Computed values

At the r²SCAN level, orthorhombic Cu9Ag in Pmmm shows a mean atoms-in-molecules (AIM) basin volume for Cu of 11.7 Å3 and a mean atoms-in-molecules (AIM) basin volume for Ag of 15.8 Å3.

At the r²SCAN level, monoclinic NbCoRu in C2/m shows a resistivity × MFP, worst axis of 17.9 ×10⁻¹⁶ Ω m².

According to r²SCAN, tetragonal Fe3B in I-4 has a net magnetization of 1.82 μB per atom.

At the r2SCAN+rVV10 level, tetragonal CdMnAl4Se8 in P-4 shows a hull distance of 0.0 meV per atom, a cohesive energy of the solid of 3.93 eV atom⁻¹ and a D_calc of 4.28 g/cm3.